Crystal, Symmetry, System, Method, Calculated minimum direct energy gap [eV], measured
ordered AlP₀.₇₅As₀.₂₅, Cm, "+3.6% biaxial strain in the (001) plane, other dimensions held", PBE0@PBE, 3.046, -
Pb₄SSe₂Te, Pm, -, HSE06@PBE, 1.525, -
Li₂HfWS₆, R3, -, HSE06@PBE, 1.574, -
HfSSe, P2/m, -1% uniaxial strain along [001], GW (G0W0@LDA), 1.173, -
ordered In₀.₅Al₀.₅N, P3m1, +1.5% biaxial strain in the (0001) plane, HSE06@PBE, 1.764, "In0.5Al0.5N (alloy, wurtzite, P63mc): optical gap 2.56 eV (film, sputtered on sapphire, degenerate n-type 10^20-10^21 cm-3, Burstein-Moss shifted)"
ordered Sc₀.₆In₀.₄N, R3̄m, -, DFT-HSE06, 3.104, -
ordered AlAs₀.₅Sb₀.₅, P3m1, -, HSEsol, 0.966, -
InGaAl₂O₆, Cm, +4.5% biaxial strain in the (010) plane, DFT-PBEsol, 2.206, -
PbGe₂SiO₈, P3, -, HSE06@PBE, 3.453, -
InGaO₃, R3c, -, DFT (LDA), 1.985, "InGaO3 (β-Ga2O3 type, C2/m): band gap 3.3 eV (approximate)"
Ta₂SbAsO₁₀, Pm, at 10 GPa, DFT-r2SCAN, 1.074, -
K₅Sr₂Bi₃, I4/mmm, on the lattice of K5Sr2Sb3, PBE0, 1.161, -